First-principles data

Calculations on TaPtS₄ [P2/m, #10] (at the lattice parameters of VPtS₄) with PBE+D3(BJ) yield a mean nearest-neighbour distance of 2.415 Å and an average distance from the Ta site to its 6 nearest neighbors of 2.446 Å.